r2SCAN meta-GGA predicts that a dilute Hf impurity in GdRu<sub>2</sub>SiC (Cmcm) (remark: it replaces Gd) has a heat of solution at saturation of 1.09 eV and a change of volume of -5.7 Å³ per solute atom.
r2SCAN meta-GGA predicts that a dilute Mn impurity in Zr<sub>5</sub>Te<sub>4</sub> (I4/m) (remark: it replaces Zr) has a heat of solution at saturation of 0.92 eV, a change of volume of -5.4 Å³ per solute atom and a solute moment of 4.0 μB.
r2SCAN meta-GGA predicts that a dilute Ga impurity in V<sub>5</sub>Si<sub>3</sub> (P6<sub>3</sub>/mcm) (remark: it replaces Si) has a heat of solution at saturation of 0.38 eV and a change of volume of 2.6 Å³ per solute atom.
r2SCAN meta-GGA gives a dilute Se impurity in tetragonal Fe<sub>2</sub>B (remark: it replaces B) a heat of solution at saturation of 3.50 eV and a change of volume of 11.3 Å³ per solute atom.